Calculated properties

An ordered monolayer of the phosphonic acid C6H7O3P (R-PO(OH)2 → RPO3* + H2, R = phenyl) on clean TiN(100) surface (3.74 molecules per nm², 1 per cell) was studied in BEEF-vdW on rev-vdW-DF2 geometries (remark: not checked against measurements), where its monolayer formation energy per molecule from the uncoated substrate and the vapor (negative values favorable) equals -2.58 eV and its work function of the surface without the monolayer equals 3.15 eV. An ordered monolayer of the phosphonic acid C4H11O3P (R-PO(OH)2 → RPO3H* + H*, R = butyl, H* on a surface anion) on (-111) face of bare monoclinic ZrO<sub>2</sub> (2.25 molecules per nm², 1 per cell) was studied in BEEF-vdW on rev-vdW-DF2 geometries (remark: not checked against measurements; protons moved, so the layer isn't quite the equation's product), where its monolayer formation energy per molecule from the uncoated substrate and the vapor (negative values favorable) equals -3.07 eV. Within BEEF-vdW on rev-vdW-DF2 geometries, an ordered monolayer of the sulfonic acid C12H26O3S (R-SO3H → RSO3* + ½ H2, R = dodecyl) on (111) face of bare copper (5.21 molecules per nm², 2 per cell) (remark: not checked against measurements) is found to have a monolayer formation energy per molecule from the uncoated substrate and the vapor (negative values favorable) of -1.13 eV and a work function of the surface without the monolayer of 4.99 eV. An ordered monolayer of the alkyne C8H6 (R-C≡CH → RCC* + ½ H2, R = phenyl) on bare Ru(0001) (3.17 molecules per nm², 1 per cell) was studied in optB88-vdW on rev-vdW-DF2 geometries (remark: not checked against measurements), where its monolayer formation energy per molecule from the uncoated substrate and the vapor (negative values favorable) equals -2.77 eV. An ordered monolayer of the carboxylic acid C13H26O2 (R-COOH → RCOO* + H*, R = dodecyl, H* on a surface anion) on bare (0001)-oriented α-Al<sub>2</sub>O<sub>3</sub> substrate (5.11 molecules per nm², 1 per cell) was studied in rev-vdW-DF2 (remark: not checked against measurements), where its monolayer formation energy per molecule from the uncoated substrate and the vapor (negative values favorable) equals -3.04 eV and its grafting energy per unit area from the vapour onto the ungrafted surface (negative = favourable) equals -15.5 eV/nm². An ordered monolayer of the carboxylic acid C9H18O2 (R-COOH → RCOO* + H*, R = octyl, H* on a surface anion) on clean Cu<sub>2</sub>O(111) surface (4.84 molecules per nm², 3 per cell) was studied in r2SCAN+rVV10 on rev-vdW-DF2 geometries (remark: not checked against measurements; a non-stoichiometric surface may be more stable; not every molecule is bonded to the surface; protons moved, so the layer isn't quite the equation's product; includes a rearrangement of the surface), where its monolayer formation energy per molecule from the uncoated substrate and the vapor (negative values favorable) equals -2.00 eV. An ordered monolayer of the sulfonic acid C10H5F17O3S (R-SO3H → RSO3* + ½ H2, R = 1H,1H,2H,2H-perfluorodecyl) on (110) face of bare tungsten (2.36 molecules per nm², 1 per cell) was studied in r2SCAN+rVV10 on rev-vdW-DF2 geometries (remark: not checked against measurements), where its monolayer formation energy per molecule from the uncoated substrate and the vapor (negative values favorable) equals -3.35 eV and its work function of the surface without the monolayer equals 5.01 eV. An ordered monolayer of the amine C12H27N (R-NH2 → RNH2*, R = dodecyl) on (-111) face of bare monoclinic HfO<sub>2</sub> (2.29 molecules per nm², 1 per cell) was studied in BEEF-vdW on rev-vdW-DF2 geometries (remark: not checked against measurements), where its monolayer formation energy per molecule from the uncoated substrate and the vapor (negative values favorable) equals -1.82 eV.